{"compound": "pristine RuAl (110) facet", "system": "Cl atom (bonded to Hf, and to Ru of the surface; one of 4 alike) of intact adsorbed HfCl4, θ = 1.00 nm⁻²", "method": "PBEsol ΔSCF on r2SCAN+rVV10 geometries", "remark": "not checked against measurements; at best metastable, as a reacted form is lower", "ΔEB(Cl 2p3/2) relative to Hf-bonded Cl in HfCl4 gas with the surface's pre-adsorption work function added [eV]": -2.56}
{"compound": "alpha-quartz SiO2", "system": "C at an interstitial site (C_i), charge +1, spin 1/2, about C1 symmetry, nucleus: O with 1 C at 1.17 Å, part of the defect and with the most spin", "method": "DD-PBE0 on HSE06 geometries", "remark": "a lower, rearranged state exists", "isotropic ¹⁷O HFCC [MHz]": -44.0, "b(¹⁷O) in A∥ = a + 2b [MHz]": -83.9, "CQ(¹⁷O) [MHz]": -3.50, "Voronoi spin population of the atom [electrons]": 0.492}